gas-phase abstraction reaction of SiF4 with SiH3 to give SiF3 and SiH3F
functional: ωB97X-D3(BJ)
activation entropy ΔS‡ at 298 K and 1 bar for the doublet pathway from isolated reactants: -125.5 J/(mol K)
zero-point vibrational energy contribution to the enthalpy of activation from separated reactants along the doublet path: 6.3 kJ mol⁻¹

reaction of ZrCl4 with SiH4 to form Zr(SiH3)Cl3 and HCl in the gas phase
functional: ωB97X-D3(BJ)
activation entropy at 298 K and 1 bar relative to the separated reactants on the singlet surface: -122.5 J/(mol K)
zero-point energy correction to the activation enthalpy from separated reactants (singlet pathway): -2.8 kJ mol⁻¹

the gas-phase reaction HfCp2Cl2 + Si(OH)2(OSiH3)2 → Hf(OSi(OH)(OSiH3)2)CpCl2 + CpH, second reactant: a molecular model of a geminal silanol; surface modeled: silica
functional: ωB97X-D3(BJ)
activation entropy at 298 K and 1 bar relative to the separated reactants on the singlet surface: -224.2 J/(mol K)
zero-point energy correction to the activation enthalpy from separated reactants (singlet pathway): -9.4 kJ mol⁻¹

gas-phase abstraction Ir(EtCp)(cod) + H → Ir(cyclo[CH2CH2CHCHCH2CHCHCH])(EtCp) + H2, cod: 1,5-cyclooctadiene
functional: ωB97X-D3(BJ)
activation entropy ΔS‡ at 298 K and 1 bar for the doublet pathway from isolated reactants: -95.8 J/(mol K)
zero-point vibrational energy contribution to the enthalpy of activation from separated reactants along the doublet path: -6.6 kJ mol⁻¹

the gas-phase silylation TaF5 + SiH2Cl2 → Ta(SiHCl2)F4 + HF
functional: ωB97X-D3(BJ)
activation entropy at 298 K and 1 bar relative to the separated reactants on the singlet surface: -166.9 J/(mol K)
zero-point energy correction to the activation enthalpy from separated reactants (singlet pathway): -0.4 kJ mol⁻¹

reaction of MoOCl4 with SiH4 to form MoO(SiH3)Cl3 and HCl in the gas phase
functional: ωB97X-D3(BJ) (ωB97X-V for some structures)
activation entropy at 298 K and 1 bar relative to the separated reactants on the singlet surface: -135.7 J/(mol K)
zero-point energy correction to the activation enthalpy from separated reactants (singlet pathway): -1.0 kJ mol⁻¹

gas-phase reaction Mo(CO)5 + B(OH)(OSiH3)2 → MoH(OB(OSiH3)2)(CO)5, second reactant: a molecular model of boron's hydroxyl; surface modeled: silica
functional: ωB97X-D3(BJ)
activation entropy at 298 K and 1 bar relative to the separated reactants on the singlet surface: -173.0 J/(mol K)
zero-point energy correction to the activation enthalpy from separated reactants (singlet pathway): -13.0 kJ mol⁻¹

the gas-phase abstraction AlH(CH3)2 + CH3 → Al(CH3)2 + CH4
functional: ωB97X-D3(BJ)
activation entropy ΔS‡ at 298 K and 1 bar for the doublet pathway from isolated reactants: -140.8 J/(mol K)
zero-point vibrational energy contribution to the enthalpy of activation from separated reactants along the doublet path: 13.7 kJ mol⁻¹

gas-phase silylation NiCp2 + SiH4 → Ni(SiH3)Cp + CpH
functional: ωB97X-D3(BJ)
entropy of activation at 298 K and 1 bar relative to the separated reactants on the triplet path: -123.1 J/(mol K)
ΔZPVE from separated reactants to the transition state on the triplet PES: -2.0 kJ mol⁻¹

vapor-phase conversion of Co(CH2CHCH2)(CO)2 into CoH(CH2CHCH2)(OH)(CO)2 via H2O oxidative addition
functional: ωB97X-D3(BJ)
activation entropy at 298 K and 1 bar relative to the separated reactants on the singlet surface: -149.2 J/(mol K)
zero-point energy correction to the activation enthalpy from separated reactants (singlet pathway): -0.8 kJ mol⁻¹

gas-phase insertion pathway from TiI4 + SiF2 to Ti(SiF2I)I3
functional: ωB97X-D3(BJ)
activation entropy at 298 K and 1 bar relative to the separated reactants on the singlet surface: -144.6 J/(mol K)
zero-point energy correction to the activation enthalpy from separated reactants (singlet pathway): 1.8 kJ mol⁻¹

gas-phase protolysis IrCp(CO)2 + HCOOH → Ir(HCOO)(CO)2 + CpH
functional: ωB97X-D3(BJ)
activation entropy at 298 K and 1 bar relative to the separated reactants on the singlet surface: -173.7 J/(mol K)
zero-point energy correction to the activation enthalpy from separated reactants (singlet pathway): -11.5 kJ mol⁻¹

the gas-phase reaction MoOCl4 + Si(NH2)(OSiH3)3 → MoO(NHSi(OSiH3)3)Cl3 + HCl, second reactant: a molecular model of an amino group on oxide; surface modeled: silicon oxynitride
functional: ωB97X-D3(BJ)
activation entropy at 298 K and 1 bar relative to the separated reactants on the singlet surface: -214.0 J/(mol K)
zero-point energy correction to the activation enthalpy from separated reactants (singlet pathway): -6.4 kJ mol⁻¹

gas-phase reaction MoCl5 + Si(NH2)4 → Mo(NHSi(NH2)3)Cl4 + HCl, second reactant: a molecular model of an amino group; surface modeled: silicon nitride
functional: ωB97X-D3(BJ) (ωB97X-V for some structures)
remark: another of the model's groups binds in the highest saddle, which may lie too low
activation entropy ΔS‡ at 298 K and 1 bar for the doublet pathway from isolated reactants: -196.2 J/(mol K)
zero-point vibrational energy contribution to the enthalpy of activation from separated reactants along the doublet path: 2.7 kJ mol⁻¹

gas-phase abstraction Pt(CH3)3Cp + H → Pt(CH2)(CH3)2Cp + H2
functional: ωB97X-D3(BJ)
activation entropy ΔS‡ at 298 K and 1 bar for the doublet pathway from isolated reactants: -106.3 J/(mol K)
zero-point vibrational energy contribution to the enthalpy of activation from separated reactants along the doublet path: -5.3 kJ mol⁻¹

gas-phase reaction Hf(N(CH3)2)3Cp + cyclo[NHSiH2NHSiH2] → Hf(cyclo[NSiH2NHSiH2])(N(CH3)2)2Cp + HN(CH3)2, second reactant: a molecular model of a silazane ring of two Si; surface modeled: silicon nitride
functional: ωB97X-D3(BJ)
remark: a structure keeps a stray imaginary mode
activation entropy at 298 K and 1 bar relative to the separated reactants on the singlet surface: -209.4 J/(mol K)
zero-point energy correction to the activation enthalpy from separated reactants (singlet pathway): -0.9 kJ mol⁻¹

WCl6 + SiH2I2 → WCl5I + SiH2ClI (gas-phase ligand exchange)
functional: ωB97X-D3(BJ)
activation entropy at 298 K and 1 bar relative to the separated reactants on the singlet surface: -177.8 J/(mol K)
zero-point energy correction to the activation enthalpy from separated reactants (singlet pathway): 4.3 kJ mol⁻¹

SiHCl3 + AlH3 → SiH2Cl2 + AlH2Cl (gas-phase ligand exchange)
functional: ωB97X-D3(BJ)
activation entropy at 298 K and 1 bar relative to the separated reactants on the singlet surface: -146.5 J/(mol K)
zero-point energy correction to the activation enthalpy from separated reactants (singlet pathway): 9.5 kJ mol⁻¹

ligand-exchange reaction Cu(acac)2(g) + Zn(C2H5)2(g) → Cu(C2H5)(acac)(g) + Zn(C2H5)(acac)(g), acac: acetylacetonate
functional: ωB97X-D3(BJ)
activation entropy ΔS‡ at 298 K and 1 bar for the doublet pathway from isolated reactants: -197.9 J/(mol K)
zero-point vibrational energy contribution to the enthalpy of activation from separated reactants along the doublet path: 2.1 kJ mol⁻¹

gas-phase abstraction Ru(EtCp)2 + OH → Ru(cyclo[C(CH2CH2)CHCHCHCH])(EtCp) + H2O
functional: ωB97X-D3(BJ)
activation entropy ΔS‡ at 298 K and 1 bar for the doublet pathway from isolated reactants: -144.6 J/(mol K)
zero-point vibrational energy contribution to the enthalpy of activation from separated reactants along the doublet path: -4.1 kJ mol⁻¹

gas-phase abstraction from MoCl4 by atomic hydrogen to form MoCl3 and HCl
functional: ωB97X-D3(BJ)
activation entropy at 298 K and 1 bar (from separated reactants, quartet path): -89.9 J/(mol K)
zero-point contribution to the activation enthalpy (from separated reactants, quartet path): 11.9 kJ/mol

gas-phase reaction Hf(CH3)2Cp2 + SiH3OH → Hf(OSiH3)(CH3)Cp2 + CH4, second reactant: a molecular model of a lone silanol, in its smallest model; surface modeled: silica
functional: ωB97X-D3(BJ)
activation entropy at 298 K and 1 bar relative to the separated reactants on the singlet surface: -197.5 J/(mol K)
zero-point energy correction to the activation enthalpy from separated reactants (singlet pathway): 5.1 kJ mol⁻¹

vapor-phase SiH2Cl2 addition to MoOCl4 producing Mo(SiH2ClO)Cl5
functional: ωB97X-D3(BJ)
activation entropy at 298 K and 1 bar relative to the separated reactants on the singlet surface: -179.6 J/(mol K)
zero-point energy correction to the activation enthalpy from separated reactants (singlet pathway): 3.8 kJ mol⁻¹

gas-phase abstraction Rh(acac)(cod) + H → Rh(cyclo[CH2CH2CHCHCH2CHCHCH])(acac) + H2, acac: acetylacetonate, cod: 1,5-cyclooctadiene
functional: ωB97X-D3(BJ)
activation entropy ΔS‡ at 298 K and 1 bar for the doublet pathway from isolated reactants: -90.2 J/(mol K)
zero-point vibrational energy contribution to the enthalpy of activation from separated reactants along the doublet path: -6.9 kJ mol⁻¹

gas-phase reaction Al(CH3CH(CH3)O)(CH3)2 + Si(NH2)4 → Al(CH3CH(CH3)O)(CH3)(NH2) + Si(CH3)(NH2)3, second reactant: a molecular model of an amino group; surface modeled: silicon nitride
functional: ωB97X-D3(BJ)
remark: another of the model's groups binds in the highest saddle, which may lie too low
activation entropy at 298 K and 1 bar relative to the separated reactants on the singlet surface: -233.4 J/(mol K)
zero-point energy correction to the activation enthalpy from separated reactants (singlet pathway): 14.2 kJ mol⁻¹

gas-phase reaction MoOF4 + Si(CH3)(OSiH3)3 → Mo(OSi(OSiH3)3)(CH3)F4, second reactant: a molecular model of a methyl; surface modeled: a low-k organosilicate
functional: ωB97X-D3(BJ)
activation entropy at 298 K and 1 bar relative to the separated reactants on the singlet surface: -202.7 J/(mol K)
zero-point energy correction to the activation enthalpy from separated reactants (singlet pathway): 4.3 kJ mol⁻¹

gas-phase abstraction from WF6 by atomic hydrogen to form WF5 and HF
functional: ωB97X-D3(BJ)
activation entropy ΔS‡ at 298 K and 1 bar for the doublet pathway from isolated reactants: -70.1 J/(mol K)
zero-point vibrational energy contribution to the enthalpy of activation from separated reactants along the doublet path: 3.8 kJ mol⁻¹

gas-phase reaction NH3 + SiCl(OSiH3)3 → HCl + Si(NH2)(OSiH3)3, second reactant: a molecular model of a chloride; surface modeled: silica
functional: ωB97X-D3(BJ)
activation entropy at 298 K and 1 bar relative to the separated reactants on the singlet surface: -189.7 J/(mol K)
zero-point energy correction to the activation enthalpy from separated reactants (singlet pathway): 15.9 kJ mol⁻¹

the gas-phase reaction Hf(CH3)2Cp2 + Si(OH)(NH2)3 → Hf(OSi(NH2)3)(CH3)Cp2 + CH4, second reactant: a molecular model of a silanol on nitride; surface modeled: silicon nitride
functional: ωB97X-D3(BJ)
activation entropy at 298 K and 1 bar relative to the separated reactants on the singlet surface: -219.1 J/(mol K)
zero-point energy correction to the activation enthalpy from separated reactants (singlet pathway): 2.3 kJ mol⁻¹

MoCl4 + SiH(CH3)3 → MoHCl3 + SiCl(CH3)3 (gas-phase ligand exchange)
functional: ωB97X-D3(BJ)
entropy of activation at 298 K and 1 bar relative to the separated reactants on the triplet path: -170.3 J/(mol K)
ΔZPVE from separated reactants to the transition state on the triplet PES: 3.8 kJ mol⁻¹

the gas-phase reaction Si(CH3)3(N(CH3)2) + cyclo[CH2SiH2CH2SiH2] → Si(CH3)3(CH2SiH2CH2SiH2N(CH3)2), second reactant: a molecular model of a carbosilane ring of two Si; surface modeled: a low-k organosilicate
functional: ωB97X-D3(BJ)
activation entropy at 298 K and 1 bar relative to the separated reactants on the singlet surface: -221.8 J/(mol K)
zero-point energy correction to the activation enthalpy from separated reactants (singlet pathway): 13.9 kJ mol⁻¹

protolysis reaction MoCl4(g) + HN(CH3)2(g) → Mo(N(CH3)2)Cl3(g) + HCl(g)
functional: ωB97X-D3(BJ)
entropy of activation at 298 K and 1 bar relative to the separated reactants on the triplet path: -157.7 J/(mol K)
ΔZPVE from separated reactants to the transition state on the triplet PES: -8.8 kJ mol⁻¹